Simulation summary

As2PdY [I4/mmm, tetragonal] was studied in r²SCAN, where its mean Bader effective charge Q_B of Y equals 1.77 e, its mean Bader effective charge Q_B of Pd equals -0.32 e and its mean Bader effective charge Q_B of As equals -0.72 e.

Al12Nb [Im-3, cubic] was studied in r²SCAN, where its mean Bader effective charge Q_B of Nb equals -1.29 e and its mean Bader effective charge Q_B of Al equals 0.11 e.